First-principles data

[r2SCAN+U] orthorhombic Co2Mg7O9 [Cmmm]: E_form = -2.65 eV atom⁻¹
[r2SCAN] cubic Ca3Pd17Sr4 [P-43m], neutral Pd vacancy (V(Pd)): total magnetic moment change ΔM upon vacancy formation = 0.00 Bohr magnetons
[r2SCAN+rVV10] La2Sn2O7 [Fd-3m]: density = 6.80 g/cm3, energy relative to competing phases = -120 meV/atom, E_coh per atom = 6.10 eV atom⁻¹
[r2SCAN+rVV10] monoclinic AlO4Ta(010) surface [C2/m]: surface energy per unit area = 1.32 J/m^2
[r2SCAN] trigonal Al2CuGaNi2 [P-3m1], neutral Cu vacancy (V(Cu)), Cu-rich limit: formation energy E_f = -0.12 eV
[r2SCAN] tetragonal AlGaNiPt5 [P4/mmm]: rigidity modulus = 91 GPa, Young's modulus = 242 GPa
[r2SCAN] orthorhombic La2Pb5Sn3 [Cmmm]: rigidity modulus = 17 GPa, Young's modulus = 46 GPa
[r2SCAN] ThGe [P63/mmc]: density = 8.99 g/cm3, energy relative to competing phases = 36 meV/atom, E_coh per atom = 5.78 eV atom⁻¹, density of states at the Fermi energy = 0.23 per eV per atom; vs lab value: ThGe (Fm-3m): density 9.17 g/cm³ (theoretical)
[HSE06] trigonal Cs12F16HfSiTe2 [P-3m1]: calculated lowest direct bandgap = 3.13 eV
[r2SCAN] PtGa5Al3O14 [P1]: bulk elastic modulus = 231 GPa
[PBEsol] tetragonal OPdSiTh [P4/nmm]: density = 9.53 g/cm3, energy relative to competing phases = 154 meV/atom, density of states at the Fermi energy = 0.49 per eV per atom
[r2SCAN] tetragonal Be2CdMgS4 [I-4]: net magnetic moment μ = 0.00 μB per atom
[r2SCAN+rVV10] triclinic Bi2O13Ti5(10-1) surface [P-1]: surface energy per unit area = 1.23 J/m^2
[r2SCAN+rVV10] tetragonal BiPb2Te4Tl [P4/mmm]: cell volume per atom = 33.6 Å3/atom
[B3LYP] triclinic Bi5GaO21Si6 [P1]: E_form = -2.21 eV atom⁻¹
[r2SCAN] monoclinic Bi2CoIrSe2(001) surface [P21]: adsorption energy of intact H2 (r²SCAN) = -0.46 eV
[r2SCAN] orthorhombic H2ISc [Pcca]: cell volume per atom = 19.7 Å3/atom
[r2SCAN] Co5Ga [C2/m], (11-2) surface: work function Φ = 4.92 eV
[r2SCAN+D4] rhombohedral MoTe2(0001) surface [R32], terminated at a different atomic plane: surface energy per unit area = 0.13 J/m^2
[r2SCAN] monoclinic Co3LiO6(001) surface [C2/m]: ionization potential = 5.20 eV
[r2SCAN] orthorhombic O14Sc7Y3 [Amm2]: rigidity modulus = 100 GPa, Young's modulus = 254 GPa
[r2SCAN] orthorhombic AlP2Rb [P212121]: calculated band gap = 1.92 eV
[HSE06] β-MgO4S: net magnetic moment μ = 0.00 μB per atom
[r2SCAN] orthorhombic Ba2HgSe2 [Cmcm]: E_form = -1.81 eV atom⁻¹